Calculated properties

ordered Mg0.125Zn0.875O [Cm, no. 8], neutral vacant zinc site (VZn), Zn-rich | r2SCAN | ΔEf: 6.22 eV
ScIn2B3O9 [P-3c1, no. 165], neutral vacant oxygen site (VO), O-rich | HSE06 | ΔEf: 5.76 eV
Hf2CrN4 [Pbam, no. 55], neutral vacant nitrogen site (VN), N-rich | r2SCAN | ΔEf: -0.50 eV
half-Heusler ZrNiSn [F-43m], neutral Ni vacancy, Ni-rich | r2SCAN | ΔEf: 2.07 eV
Er8WMo7O24 [P21/c], neutral Mo vacancy, Mo-rich | r2SCAN+U | ΔEf: 0.34 eV
BaBAsO5 [P3_121, no. 152], neutral vacant oxygen site (VO), O-rich | r2SCAN | ΔEf: 2.25 eV
InHf29N40 [C2/m], neutral N vacancy, N-rich | r2SCAN | ΔEf: 0.91 eV
hafnium pyroarsenate [P2_1, no. 4], neutral vacant oxygen site (VO), O-rich | r2SCAN | ΔEf: 2.49 eV
Cu2AsO4 [I4_1/amd, no. 141], neutral vacant oxygen site (VO), O-rich | r2SCAN | ΔEf: 1.87 eV
Ba5Ge2N6 [C2/c, no. 15], neutral vacant barium site (VBa), Ba-rich | r2SCAN+rVV10 | ΔEf: 4.50 eV
MoMg3O6 [R3, no. 146], neutral vacant oxygen site (VO), O-rich | r2SCAN | ΔEf: 5.18 eV
FeAl8As9O36 [C2, no. 5], neutral vacant oxygen site (VO), O-rich | r2SCAN+U | ΔEf: 2.93 eV
Mg3AsN [Imma], neutral N vacancy, N-rich | r2SCAN | ΔEf: 4.33 eV
Nb5Sc2C5 [P-1, no. 2], neutral vacant carbon site (VC), C-rich | r2SCAN | ΔEf: 1.98 eV
Mo3P4O14 [P-1, no. 2], neutral vacant molybdenum site (VMo), Mo-rich | r2SCAN+U | ΔEf: 1.63 eV
Mo6ThSe8 [R-3, no. 148], neutral vacant selenium site (VSe), Se-rich | r2SCAN | ΔEf: 3.14 eV
Pd2Ta [Immm, no. 71], neutral vacant palladium site (VPd), Pd-rich | LDA | ΔEf: 2.67 eV
Ac3AsS3 [R3c, no. 161], neutral vacant sulfur site (VS), S-rich | r2SCAN | ΔEf: 4.76 eV
MgB16N16 [R3m, no. 160], neutral vacant nitrogen site (VN), N-rich | r2SCAN | ΔEf: 5.28 eV
Ra4CuAsS3 [P63/mmc], neutral S vacancy, S-rich | r2SCAN | ΔEf: 4.93 eV
eta-AuSn4 [Ccce], neutral Sn vacancy, Sn-rich | r2SCAN | ΔEf: 0.27 eV
Sc4La4AsSe10Br [P1, no. 1], neutral vacant scandium site (VSc), Sc-rich | r2SCAN | ΔEf: 4.74 eV
TaBe3N3 [P-6m2, no. 187], neutral vacant nitrogen site (VN), N-rich | r2SCAN | ΔEf: 4.49 eV
CrMgN2 [R-3m, no. 166], neutral vacant nitrogen site (VN), N-rich | r2SCAN | ΔEf: 0.69 eV
In3ZnAs3Se [R3m, no. 160], neutral vacant indium site (VIn), In-rich | r2SCAN+rVV10 | ΔEf: 3.57 eV
tetragonal BiLaOS2, neutral vacant sulfur site (VS), S-rich | r2SCAN+rVV10 | ΔEf: 1.73 eV
Y2Al2C3 [R-3m], neutral Al vacancy, Al-rich | r2SCAN | ΔEf: 4.01 eV
WCs3AsSe3 [Pnma, no. 62], neutral vacant selenium site (VSe), Se-rich | r2SCAN | ΔEf: 3.19 eV
BeLi2O2 [Ibam, no. 72], neutral vacant oxygen site (VO), O-rich | r2SCAN | ΔEf: 7.39 eV
CoCa3As4O14 [C2, no. 5], neutral vacant oxygen site (VO), O-rich | r2SCAN+U | ΔEf: 2.56 eV
IrPt2AgSe6 [P-31m, no. 162], neutral vacant silver site (VAg), Ag-rich | r2SCAN+rVV10 | ΔEf: -0.19 eV
PtK3O4 [I4/mmm, no. 139], neutral vacant potassium site (VK), K-rich | r2SCAN | ΔEf: 3.61 eV